Task: estimate the r2SCAN+SOC result for TaTi [No. 123].
Answer: density of states within about 0.4 eV of the Fermi energy 1.599 states/eV per atom

Task: estimate the DFT-PBEsol result for S(N) (site 3 of 6) in Zr2Hf2N3 [No. 8] (1 in every 18 substituted) (remark: doubtful: the cells may differ in a second way, such as a distortion that only some of them made, so their differences needn't come from the stated change).
Answer: a 5.582 Å, b-axis lattice constant 3.196 Å and c 21.29 Å

Q: What does hybrid DFT (HSE06) give for Cu4Sr4SOSe2F4 [No. 107]?
A: The calculated band gap is 1.98 eV.

Q: What does HSE12s give for a CuNi2Ti(100) slab [No. 59] (d_slab = 6.3 Å)?
A: The calculated band gap is 0.00 eV.

Q: What does DFT (LDA) give for Au(Mg) in Bi2Mg2RbCs [No. 99] (1 in every 8 substituted) (remark: doubtful: it includes the strain energy of another functional's geometry)?
A: The energy of substitution is 1.21 eV.

Q: What does DFT (r2SCAN) give for a PbCsCl2Br(100) slab [No. 127] (d_slab = 7.7 Å)?
A: The surface energy per unit area is 0.13 J m-2.

Q: What does BLYP give for Vac(Pb)^{0} (site 2 of 2) in TiHfPb2O6 [No. 8] (pure-element reservoirs, 30-atom supercell) (remark: doubtful: it includes the strain energy of another functional's geometry)?
A: The E_f is 4.06 eV.

Q: What does DFT (r2SCAN) give for Vac(Ga)^{0} (site 2 of 3) in Ga3BN2As2 [No. 8] (pure-element reservoirs, 32-atom supercell)?
A: The E_f is 2.61 eV.